Formula & Symmetry & System & Theory & Longest distance from Sc to its first shell of neighbours [Å] & Strain normal to the (010) plane [%] \\
\hline
Ti3ScC4 & Cmmm & biaxially strained by -3% in the (010) plane & GGA-PBEsol & 2.256 & 1.406 \\